Simulation summary

1. Sc4Mg3Cu (space group P4/mmm): DFT-PBEsol volumetric mass density 3.09 g/cm3, decomposition energy (negative if stable) 20 meV atom⁻¹, density of states at the Fermi level 1.10 per eV per atom
2. Ta6ReAu (space group P4/mmm): r2SCAN+rVV10 volumetric mass density 17.66 g/cm3, decomposition energy (negative if stable) 75 meV atom⁻¹, energy of cohesion 7.87 eV/atom, density of states at the Fermi level 0.77 per eV per atom
3. rock-salt SnTe: r2SCAN+rVV10 volumetric mass density 6.46 g/cm3, energy of cohesion 3.27 eV/atom, density of states at the Fermi level 0.002 per eV per atom [lab value: density = 6.445 g/cm³ (cubic, 298 K), cohesive energy = 568 kJ/mol (heats of formation)]
4. Cu2NiSc (space group R-3m): DFT-r2SCAN volumetric mass density 7.00 g/cm3, decomposition energy (negative if stable) 60 meV atom⁻¹, energy of cohesion 4.37 eV/atom, density of states at the Fermi level 0.62 per eV per atom
5. AlY5S4 (space group I4/m): r2SCAN+rVV10 volumetric mass density 4.48 g/cm3, decomposition energy (negative if stable) 37 meV atom⁻¹, energy of cohesion 5.68 eV/atom, density of states at the Fermi level 0.29 per eV per atom
6. Pb16O15Te (space group P1), NM calculation: HSE06+D3 volumetric mass density 9.09 g/cm3
7. La6Pb3N2 (space group I4/mmm): DFT-r2SCAN volumetric mass density 7.36 g/cm3, decomposition energy (negative if stable) 21 meV atom⁻¹, energy of cohesion 4.89 eV/atom, density of states at the Fermi level 0.16 per eV per atom
8. ZrCaO3 (space group R3c): DFT-r2SCAN volumetric mass density 4.50 g/cm3, decomposition energy (negative if stable) 12 meV atom⁻¹, energy of cohesion 6.84 eV/atom [lab value: ZrCaO3 (perovskite type, Pnma): density = 4.621 g/cm³ (X-ray cell volume)]
9. UBr3F (space group C2/m): r2SCAN+D4 volumetric mass density 5.42 g/cm3, decomposition energy (negative if stable) 50 meV atom⁻¹
10. WIn7Mg16Cu8Se32 (space group P1): r2SCAN+rVV10 volumetric mass density 4.58 g/cm3, decomposition energy (negative if stable) 98 meV atom⁻¹, energy of cohesion 3.64 eV/atom, density of states at the Fermi level 0.03 per eV per atom
11. OsTi7Al16O40 (space group Fmm2): DFT-r2SCAN volumetric mass density 4.06 g/cm3, decomposition energy (negative if stable) 47 meV atom⁻¹, energy of cohesion 6.47 eV/atom
12. LaRbF4 (space group Pnma): DFT-r2SCAN volumetric mass density 4.96 g/cm3, decomposition energy (negative if stable) -27 meV atom⁻¹, energy of cohesion 5.37 eV/atom
13. ScSbS3 (space group P2_1/m): optB86b-vdW volumetric mass density 3.77 g/cm3, decomposition energy (negative if stable) 43 meV atom⁻¹
14. NdLaTe3 (space group Pnma): r2SCAN+rVV10 volumetric mass density 6.64 g/cm3, decomposition energy (negative if stable) -7 meV atom⁻¹
15. SnPbTe2 (space group R-3m): DFT-r2SCAN volumetric mass density 7.17 g/cm3, decomposition energy (negative if stable) 6 meV atom⁻¹, energy of cohesion 3.03 eV/atom
16. GaHo2Si (space group P2_1/m): DFT-PBEsol volumetric mass density 8.21 g/cm3, decomposition energy (negative if stable) -12 meV atom⁻¹, density of states at the Fermi level 0.67 per eV per atom